Within r²SCAN, Ba3SrI4Br4 [Pm] is found to have a mean interatomic distance between barium and its 9 nearest neighbouring atoms of 3.516 angstrom and a mean interatomic distance between strontium and its 9 nearest neighbouring atoms of 3.452 angstrom.

Within HSE06, BaMoO4 [P21/m] is found to have a mean interatomic distance between barium and its 9 nearest neighbouring atoms of 2.886 angstrom.

Within HSE06, BaSrMo2O8 [Pm] is found to have a mean interatomic distance between barium and its 9 nearest neighbouring atoms of 2.835 angstrom and a mean interatomic distance between strontium and its 9 nearest neighbouring atoms of 2.797 angstrom.